1. TiSi₂ (Cmcm), vacancy-mediated Cr diffusion, on Ti's site, paired with a vacancy of Ti, axes a < c < b: optB86b-vdW on r²SCAN geometries m_Cr at the TS 0.93 μ_B
2. GaN, vacancy–Sc complex (VN–ScGa), charge +2, spin 1/2, about Cs symmetry: DD-PBE0 on HSE06 geometries N↑ − N↓ summed over all Ga atoms 0.48 electrons, N↑ − N↓ summed over all N atoms 0.32 electrons, N↑ − N↓ summed over all Sc atoms 0.20 electrons